First-principles data

With r2SCAN, we obtain for BaNi2GePb (I4mm) a density of states within about 0.2 eV of the Fermi level of 0.628 states/eV per atom. With r2SCAN, we obtain for BFO (#161) (spins ferromagnetic) a density of states within about 0.2 eV of the Fermi level of 0.281 states/eV per atom, a spin polarisation near the Fermi level of -24.27 % and a largest spin moment on one atom of 4.041 μB. Experimentally, BiFeO3 (perovskite, R3c) has an ordered moment of 3.7 μB (for Fe, neutron diffraction). Calculations on Si₂CGe (#6) (+1.6% uniaxial strain along [001]) with PBEsol yield a density of states within about 0.2 eV of the Fermi level of 0.110 states/eV per atom. Calculations on W₂MoC₂Si (#38) (+6.75% shear strain between [001] and [010]) with vdW-DF-cx yield a density of states within about 0.2 eV of the Fermi level of 0.441 states/eV per atom. Calculations on a sheet of WMoReS6 (-1.2% uniaxial strain in its plane, at right angles to a shortest lattice vector) with PBEsol yield a density of states within about 0.2 eV of the Fermi level of 0.602 states/eV per atom, an energy relative to the unstrained cell of 1.418 meV/atom and a uniaxial stress, positive in tension of -1.077 N/m. With PBE, we obtain for Ag₃Cd (#194) (+1% uniaxial strain along [11-20]) a density of states within about 0.2 eV of the Fermi level of 0.222 states/eV per atom. With PBEsol, we obtain for TiMoN₂ (#25) (on the lattice of CrMoN2) a density of states within about 0.2 eV of the Fermi level of 0.071 states/eV per atom. Calculations on Pb2GeSi5 (Cm) (-3% uniaxial strain along [010], other dimensions held) with PBE yield a density of states within about 0.2 eV of the Fermi level of 0.092 states/eV per atom. Calculations on Ti4CrN5 (R-3m) with PBE yield a density of states within about 0.2 eV of the Fermi level of 0.432 states/eV per atom, a spin polarisation near the Fermi level of -4.08 % and a largest spin moment on one atom of 2.266 μB. Calculations on Ti₂SSe₂Te (#156) (-1.5% biaxial strain in the (0001) plane) with rev-vdW-DF2 yield a density of states within about 0.2 eV of the Fermi level of 0.614 states/eV per atom, an energy relative to the unstrained cell of 4.092 meV/atom and a mean in-plane stress, positive in tension of -1.853 GPa. With PBEsol, we obtain for KVOSe (Pmm2) a density of states within about 0.2 eV of the Fermi level of 0.390 states/eV per atom, a mean Fermi velocity of 2.634 10⁵ m/s, a spin polarisation near the Fermi level of 98.67 % and a largest spin moment on one atom of 1.823 μB. Calculations on InGaTe₂ (#123) with PBE yield a density of states within about 0.2 eV of the Fermi level of 0.479 states/eV per atom and a mean Fermi velocity of 7.677 10⁵ m/s. With PBE, we obtain for TiSi₂C₂Sn (#156) a density of states within about 0.2 eV of the Fermi level of 0.422 states/eV per atom and a largest spin moment on one atom of 0.177 μB. Calculations on Pt4GeSi3 (R3m) with PBE yield a density of states within about 0.2 eV of the Fermi level of 0.222 states/eV per atom. Calculations on Fe2AuGa (Fm-3m) with PBEsol yield a density of states within about 0.2 eV of the Fermi level of 0.946 states/eV per atom, a mean Fermi velocity of 3.124 10⁵ m/s, a spin polarisation near the Fermi level of -56.46 % and a largest spin moment on one atom of 2.283 μB. Calculations on CoNiSi₂ (#26) (-2.4% biaxial strain in the (001) plane) with PBEsol yield a density of states within about 0.2 eV of the Fermi level of 0.355 states/eV per atom, an energy relative to the unstrained cell of 11.84 meV/atom and a mean in-plane stress, positive in tension of -6.826 GPa. Calculations on Ru2Cl5Br (Amm2) (-3% biaxial strain in the (001) plane) with rev-vdW-DF2 yield a density of states within about 0.2 eV of the Fermi level of 0.662 states/eV per atom and a mean in-plane stress, positive in tension of -2.758 GPa. Calculations on Rh2Cu (I4/mcm) (+0.5% biaxial strain in the (100) plane) with LDA yield a density of states within about 0.2 eV of the Fermi level of 1.769 states/eV per atom, a spin polarisation near the Fermi level of 3.94 % and a largest spin moment on one atom of 0.616 μB. Calculations on YAu₂ (#139) with r2SCAN yield a density of states within about 0.2 eV of the Fermi level of 0.353 states/eV per atom and a mean Fermi velocity of 6.672 10⁵ m/s. With LDA, we obtain for TaSnSe₄ (#164) a density of states within about 0.2 eV of the Fermi level of 0.346 states/eV per atom. Calculations on Heusler MnFe₂Si with LDA yield a density of states within about 0.2 eV of the Fermi level of 1.014 states/eV per atom, a mean Fermi velocity of 1.351 10⁵ m/s, a spin polarisation near the Fermi level of 95.14 % and a largest spin moment on one atom of 2.274 μB. With r²SCAN+rVV10, we obtain for PtSeTe (#156) (at 1.5 GPa) a density of states within about 0.2 eV of the Fermi level of 0.295 states/eV per atom and a mean Fermi velocity of 5.155 10⁵ m/s. Calculations on HfZrSi₃ (#9) (-3.6% biaxial strain in the (001) plane) with r2SCAN yield a density of states within about 0.2 eV of the Fermi level of 0.421 states/eV per atom, an energy relative to the unstrained cell of 19.18 meV/atom and a mean in-plane stress, positive in tension of -4.042 GPa. Calculations on SbNbAs₂Cl₂ (#187) with optB88-vdW yield a density of states within about 0.2 eV of the Fermi level of 0.557 states/eV per atom.